Simulation summary

| crystal | space group | system | theory | remark | result |
|---|---|---|---|---|---|
| Hf4MnFe3 | P4/mmm | - | DFT (PBEsol) | - | ΔH$_{f}$ -0.30 eV atom⁻¹ |
| Zn2Cd2S2SeTe | P-4 | 2 + 2 superlattice | DFT (PBEsol) | - | m$_{e}$* 0.10 m₀ |
| ordered Ba$_{0.5}$Sr$_{0.5}$O | P$\bar{6}$m2 | 1:1 superlattice | r2SCAN meta-GGA | - | bulk modulus B 82 GPa |
| AlGaLaPd | C2/m | 2:2 superlattice | r2SCAN meta-GGA | - | mean density of states in a window of roughly ±0.4 eV centred on E$_{F}$ 0.635 states/eV per atom |
| Ba2CuAgSb2 | P-3m1 | 2 + 2 superlattice | r2SCAN meta-GGA | - | Hill shear modulus 29.97 GPa; VRH Young's modulus 73.82 GPa; ν$_{VRH}$ 0.232; longitudinal wave velocity of the polycrystalline aggregate 3.711 km s⁻¹; transverse sound velocity v$_{t}$ of the polycrystalline aggregate 2.194 km s⁻¹; Debye temperature Θ$_{D}$ from the average sound velocity 231.2 K |
| ζ′-Au$_{5}$Sn | - | - | DFT (PBEsol) | - | mean density of states in a window of roughly ±0.4 eV centred on E$_{F}$ 0.281 states/eV per atom |
| F$_{2}$RbTl | Amm2 | 1:1 superlattice | DFT-LDA | doubtful | reciprocal of the direction-averaged inverse hole effective mass 0.703 m₀ |
| ordered NbTiMo$_{0.5}$W$_{0.5}$Co | Pma2 | 2:2 superlattice | DFT-LDA | - | mean density of states in a window of roughly ±0.4 eV centred on E$_{F}$ 0.931 states/eV per atom |
| ordered Cd$_{0.5}$Hg$_{0.5}$Ru$_{2}$P | Amm2 | 1:1 superlattice | PET-OMat-S (machine-learned potential) | - | Debye temperature Θ$_{D}$ from the average sound velocity 272.2 K |
| AsCdFr | P$\bar{6}$m2 | - | r2SCAN meta-GGA | - | bulk modulus B 27 GPa |
| CaLaTe2 | P4/mmm | - | DFT (PBEsol) | - | mean atomic volume 32.0 Å³ per atom |
| SbSnV$_{2}$ | Pmmm | 1:1 superlattice | DFT (PBEsol) | - | ΔH$_{f}$ -0.16 eV atom⁻¹ |
| GaInLaPd$_{2}$Sc | P2/c | 2:2 superlattice | r2SCAN meta-GGA | - | ΔH$_{f}$ -0.85 eV atom⁻¹ |
| MgAsP | C222 | 2 + 2 superlattice | DFT (PBEsol) | - | Debye temperature Θ$_{D}$ from the average sound velocity 284.8 K |
| MgZnPN3 | Cm | 2 + 2 superlattice | r2SCAN meta-GGA | - | m$_{e}$* 0.39 m₀ |
| YLuLa6O2 | P4/mmm | 1 + 1 superlattice | r2SCAN+D3(BJ)-ATM | - | mean atomic volume 27.4 Å³ per atom |
| ordered Cd$_{0.75}$Mg$_{0.25}$Se | R3m | - | DFT (PBEsol) | - | mean atomic volume 27.7 Å³ per atom |
| NiPt$_{2}$Zr$_{3}$ | P2$_{1}$/m | - | r2SCAN meta-GGA | - | mean atomic volume 18.3 Å³ per atom |
| Zr8FeNiCo2 | P422 | 1 + 1 superlattice | DFT (PBEsol) | - | mean atomic volume 17.7 Å³ per atom |
| Cr$_{2}$LuO$_{8}$Y | Pmma | 2:2 superlattice | DFT (PBEsol) | - | mean atomic volume 12.8 Å³ per atom |
| ordered SnMo$_{0.5}$W$_{0.5}$O$_{4}$ | Imm2 | 1:1 superlattice | BEEF-vdW | - | reflectance at 589 nm 14.29 %; optical constant n at 589 nm 2.175; imaginary part of the refractive index at 589 nm 0.263; optical constant n at 193 nm 2.161; imaginary part of the refractive index at 193 nm 0.994 |
| L12 Co$_{3}$Ta | - | - | RPA@r2SCAN | - | ΔH$_{f}$ -0.13 eV atom⁻¹ |
| FeRuTa$_{4}$V$_{2}$ | P4/mmm | 1:1 superlattice | DFT (PBEsol) | doubtful | magnetocrystalline anisotropy K per atom (K > 0 for an easy axis) -0.053 meV atom⁻¹ |
| Ba2H2O2BrCl | P3m1 | 1 + 1 superlattice | PBEsol+D3(BJ) | doubtful | reciprocal of the direction-averaged inverse hole effective mass 4.272 m₀ |
| AuCuRh$_{2}$Ta$_{2}$ | P4mm | 1:1 superlattice | DFT (PBEsol) | - | mean density of states in a window of roughly ±0.4 eV centred on E$_{F}$ 0.619 states/eV per atom |
| CoCr$_{3}$NbTa | P2/m | 1:1 superlattice | AM05 | doubtful: it includes the strain energy of another functional's geometry | ΔH$_{f}$ -0.10 eV atom⁻¹ |
| PdSeTe | P$\bar{3}$m1 | 4:4 superlattice | DFT-LDA | - | calculated band-gap energy 0.00 eV |
| In$_{2}$Rh | Fm$\bar{3}$m | - | MS0 | doubtful: it includes the strain energy of another functional's geometry | ΔH$_{f}$ -0.35 eV atom⁻¹ |
| Se$_{4}$SrY$_{2}$ | P2/m | - | DFT (PBEsol) | - | ΔH$_{f}$ -1.94 eV atom⁻¹ |
| C$_{4}$CrHfTi$_{2}$ | Cm | - | WC | - | mean density of states in a window of roughly ±0.4 eV centred on E$_{F}$ 0.393 states/eV per atom; spin polarization near E$_{F}$ 34.17 %; largest local magnetic moment (spin contribution) 1.183 Bohr magnetons |
| BeCdMgSSe$_{2}$ | Pmn2$_{1}$ | 2:2 superlattice | optPBE-vdW | - | reciprocal of the direction-averaged inverse hole effective mass 0.427 m₀ |
| PRuSe | P2$_{1}$/c | - | r2SCAN meta-GGA | - | ΔH$_{f}$ -0.54 eV atom⁻¹ |